Computed values

r2SCAN+rVV10 predicts that the reaction MoCl5 → MoCl5* (between the inhibitors) at a full inhibitor layer of ethanol (bound by EtOH → C2H5O* + ½ H2; 5.7 per nm²) on clean ruthenium (0001) surface (1.57 nm² of surface per supercell) (remark: not checked against measurements; the inhibitors move aside, over an unknown barrier) has a reaction energy (from the separated reactants to the adsorbed products) of -3.09 eV.
RPBE//rev-vdW-DF2 predicts that the reaction SiH2CH3* → SiHCH3* + H* on Si-terminated NbSi2(10-12) (remark: not checked against measurements) has a reaction energy (each species adsorbed separately) of -0.33 eV.
rev-vdW-DF2 gives splitting of CHCHO* into co-products HCO* and CH* on the (321) face of molybdenum (remark: not checked against measurements) a reaction energy (each species adsorbed separately) of -0.09 eV.
r2SCAN+rVV10//rev-vdW-DF2 gives SiBrI_ads → SiI_ads + Br_ads on silicon-terminated tetragonal MoSi2(112) (remark: not checked against measurements; the surface itself rearranges) a reaction energy (each species adsorbed separately) of -0.37 eV.
HSE06-D3(BJ)//r2SCAN+rVV10 with a ωB97M-V cluster correction gives the etch step (*Si)3SiH + F(g) → (*Si)3Si• + HF(g) (F• taking H) on Si(111), with one H on each top Si atom (1.15 nm² cell) (remark: not checked against measurements) a reaction energy (from the separated reactants to the separated products) of -2.40 eV, a reaction energy (from the separated reactants to the adsorbed products, before desorption) of -2.51 eV and a desorption energy of the gaseous product of 0.11 eV.
r2SCAN+rVV10 predicts that the reaction O-H* + O-Hf(NMe2)3* → (O)2Hf(NMe2)2* + HNMe2 (later ligand exchange; following O-H* + Hf(NMe2)4 → O-Hf(NMe2)3* + HNMe2; the grafted Hf is bonded to one O and one OH of the surface) on amorphous HfO2 with 6.7 OH per nm² (1.19 nm² cell) (remark: not checked against measurements; one patch of a glass that a learned potential made) has a reaction energy (to the separated products) of -0.12 eV, a reaction energy (to the separated products, at the best site found) of -0.18 eV, a reaction energy (to the adsorbed products, before desorption) of -0.80 eV and a desorption energy of the gaseous product of 0.68 eV.
RPBE//rev-vdW-DF2 gives the surface reaction CHCHCHCHCHCHCCH_ads → CHCHCHCHCHCHCC_ads + H_ads on single-crystal Cu(111) (remark: not checked against measurements) a reaction energy (each species adsorbed separately) of 0.38 eV.
r2SCAN+rVV10 gives the reaction [S]* + AlMe2(OiPr) → Me* + [S]AlMe(OiPr)* (AlMe2(OiPr) = isopropoxodimethylaluminium) at a full inhibitor layer of butanethiol (bound by BuSH → C4H9* + S* + ½ H2; 2.7 per nm²) on clean tungsten (110) surface (1.48 nm² of surface per supercell) (remark: not checked against measurements) a reaction energy (from the separated reactants to the adsorbed products) of 0.16 eV.
rev-vdW-DF2//r2SCAN+rVV10 gives the reaction O-H* + HfCp(NMe2)3 → O-Hf(C5H5)(NMe2)2* + HNMe2 (HfCp(NMe2)3 = (cyclopentadienyl)tris(dimethylamido)hafnium) at a full inhibitor layer of 1,3-dimethylimidazol-2-ylidene (bound by IMe + H* → C5H9N2*; 0.7 per nm²) on amorphous SiO2 with 4.1 OH per nm² (1.45 nm² cell) (remark: not checked against measurements; one patch of a glass that a learned potential made; the slab has a lower form) a reaction energy (from the separated reactants to the adsorbed products) of -1.91 eV.
rev-vdW-DF2//r2SCAN+rVV10 gives the reaction N-H* + HfCl4 → N-HfCl3* + HCl at a full inhibitor layer of trichloro(propyl)silane (bound by Si(nPr)Cl3 + H* → SiC3H7Cl2* + HCl; 2.6 per nm²), less one molecule per cell, on amorphous Si3N4 film surface with NH2 and NH site densities of 4.3 and 4.3 nm⁻², respectively (1.16 nm² of surface per supercell) (remark: not checked against measurements; its edge-sharing tetrahedra may be unusually reactive; one patch of a glass that a learned potential made; the slab has a lower form) a reaction energy (from the separated reactants to the separated products) of 0.95 eV.
optB88-vdW//rev-vdW-DF2 predicts that the fragmentation of the cyclic adsorbate C(CH2CH3)(SiH2)CHCHCHCH into ethyl-Cp and SiH2 adspecies on the nickel/silicon-terminated (111) facet of NiSi (remark: not checked against measurements) has a reaction energy (each species adsorbed separately) of -0.81 eV.
optB88-vdW//rev-vdW-DF2 gives the reaction CN* → C* + N* on Al-terminated Al3Ta(110) (remark: not checked against measurements) a reaction energy (each species adsorbed separately) of 0.18 eV.